Calculated properties

α-cristobalite SiO2(101) with a surface F concentration of 4.9 × 10¹⁴ atoms/cm², etch step (*O)2SiF2 + CF2(g) → (*O)SiF2-CF2-*O (CF2 inserting into the Si-O back bond; once the site has reacted with 1 HF), 1.63 nm² surface cell; HSE06-D3(BJ)//r2SCAN+rVV10; calculated band gap of the thin slab before the reaction step, including surface states: 8.18 eV; slab HOMO energy vs. vacuum before the reaction step: -10.2 eV; E_LUMO (slab, before reaction, vs. vacuum): -2.02 eV; calculated electronic gap of the thin slab model at the TS geometry, counting surface states: 7.58 eV; calculated band gap of the thin slab with adsorbed products, including surface states: 7.96 eV
Si(110), with one H on each top Si atom, etch step (*Si)SiF3 + HF(g) + H2O(g) → *SiH + H2O(g) + SiF4(g) (HF breaking the last Si-Si back bond, with H2O as the proton's relay; once the site has reacted with 2 HF), 1.25 nm² cell; HSE06-D3(BJ)//r2SCAN+rVV10 (remark: its k-points omit Γ, so the gap may be too wide; may include the relief of strain in an etched pit); calculated gap between the highest occupied and lowest unoccupied levels of the thin slab, surface states included, after the step and loss of any gaseous product: 2.55 eV; E_HOMO of the reacted slab (E_vac = 0, any gas product removed): -5.59 eV; bottom of the slab's unoccupied states relative to vacuum at the end of the step, with any evolved gas removed: -3.03 eV